DFT results

According to DFT-r2SCAN, PdAg₃ (Pmmn) has a g(EF) of 0.25 per eV per atom.
According to DFT-r2SCAN, Li₉Al₄Sn₅ (P3̄m1) has a g(EF) of 0.20 per eV per atom.
According to r2SCAN+rVV10, 1T-CrTe₂ has a g(EF) of 0.43 per eV per atom.
According to DFT-r2SCAN, Ag6Al5 (P1) has a g(EF) of 0.30 per eV per atom.
According to DFT-r2SCAN, CrRhZnGa (F4̄3m) has a g(EF) of 0.31 per eV per atom.
According to DFT-r2SCAN, ZrFeSi2 (Pnma) has a g(EF) of 0.21 per eV per atom.
According to r2SCAN+rVV10, Ca10Bi4O3 (I4/mmm) has a g(EF) of 0.38 per eV per atom.
According to r2SCAN+rVV10, In4Se (I4/m) has a g(EF) of 0.38 per eV per atom.
According to r2SCAN+rVV10, BaSbBr (P21/m) has a g(EF) of 0.005 per eV per atom.
According to DFT-r2SCAN, Ba₃Pd₃In₈ (Immm) has a g(EF) of 0.28 per eV per atom.
At the DFT-r2SCAN level, Hf3Mn2Pt (P4/mmm) shows a g(EF) of 0.35 per eV per atom.
According to DFT-r2SCAN, Ti5NbZn2 (I4/mmm) has a g(EF) of 1.09 per eV per atom.
According to DFT-r2SCAN, Fe₃Ni₁₃ (Amm2) has a g(EF) of 0.93 per eV per atom.
According to DFT-r2SCAN, Ti₃VAl₂C₂ (P3m1) has a g(EF) of 0.43 per eV per atom.
According to DFT-r2SCAN, Hf₂Zn₂Al (Cmmm) has a g(EF) of 0.45 per eV per atom.
According to DFT-r2SCAN, Tm₂Mn₁₂P₇ (P6̄) has a g(EF) of 0.55 per eV per atom.
According to r2SCAN+rVV10, Rb₂UPuSe₆ (Fm3̄m) has a g(EF) of 0.31 per eV per atom.
According to DFT-r2SCAN, W₂Ru₅ZnB₂ (P4/mbm) has a g(EF) of 0.33 per eV per atom.
At the DFT-r2SCAN level, Ti₆GaSn₂ (P6̄2m) shows a g(EF) of 0.70 per eV per atom.
According to DFT-r2SCAN, Ta2AuC (P63/mmc) has a g(EF) of 0.48 per eV per atom.
According to DFT-r2SCAN, Y4AlSeS2 (P2/m) has a g(EF) of 0.37 per eV per atom.
According to DFT-r2SCAN, Ba₃InTc₂O₉ (P6₃/mmc) has a g(EF) of 0.41 per eV per atom.
According to DFT-r2SCAN, ScRuRhGa (F4̄3m) has a g(EF) of 0.61 per eV per atom.
At the DFT-r2SCAN level, YRh₅Si₂ (Immm) shows a g(EF) of 0.56 per eV per atom.